| Formula | Case | Method | Remark | Result |
|---|---|---|---|---|
| aqueous cleavage of the Si-O bond of Si(OH)2-O in the ring Si(OH)2O(SiH2O) (a cluster model of strained SiO2) by two HF | 3 further explicit waters, etchant at 1 mol/L, its parts already together, associative path | DLPNO-CCSD(T)/CBS//B3LYP-D4 plus ωB97M-V/SMD solvation | this method missed its lab check; in ωB97M-V/SMD it lies below a neighboring minimum, so is no barrier from that side | G_rel of the second TS (Si–O bond rupture with 3 H transfers, 25 °C, isolated reactants = 0) -6.2 kJ/mol |
| a-InGaZnO₄ (6.9 OH/nm²) | band of the O-H stretch of hydrogen-bonded OH bonded to Ga and In (one mode per cell) at the reacting site before the step O-H* + O-SiH2(NHtBu)* → (O)2SiH2* + tBuNH2 (earlier: SiH2(NHtBu)2 binds at O-H and loses NHtBu as tBuNH2), 1.2 nm² cell | rev-vdW-DF2 | such values missed their lab check in r2SCAN+rVV10; one small patch, and a learned potential made the glass | harmonic vibrational frequency 3005 1/cm |